- KHS in Pmc21, #26: hybrid DFT (HSE06) optical absorption threshold at 10 per micron 5.982 eV, reflectivity at 589 nm 5.177 %, real refractive index (589 nm) 1.589, Im(ñ) at 589 nm 0.000, real refractive index (193 nm) 2.049, Im(ñ) at 193 nm 0.258
- Fe5CoGe6 in P2/m, #10: DFT (r2SCAN) (remark: doubtful) a-axis length 5.022 angstrom, b lattice parameter 4.038 angstrom, cell parameter along the c axis 8.469 angstrom
- Ba3Tb2O5Cl2 in I4/mmm: TASK maximum spin magnetic moment on a single atom 5.825 μ_B
- Ca3Al3Si2TaO14 in P321, #150, Cd-for-Al substitution, sublattice concentration 1/9: DFT (r2SCAN) (remark: doubtful: the cell isn't fully relaxed) ΔE_sub 7.82 eV